We ran HSE on tetragonal Be₂SnSiAs₄ (space group I4̄, tetragonal) and found that its calculated band gap is 1.3 eV.
When orthorhombic FeO (space group Cmc2₁, orthorhombic) (with the lattice vectors of CoO) is calculated with HSEsol (remark: doubtful), the calculated band gap is 0.9 eV.